Simulation summary

Within r2SCAN, Li3Mg2SbTe2 [P3m1] is found to have a formation energy from the elements of -0.97 eV/atom. Ir₅Ga₄Sn₂ [P4/mmm] was studied in r2SCAN, where its formation energy from the elements equals -0.30 eV/atom. Within r2SCAN, LiMgInF6 [P312] is found to have a formation energy from the elements of -3.27 eV/atom. Within r2SCAN, RbBaBiF₆ [Imm2] is found to have a formation energy from the elements of -3.22 eV/atom.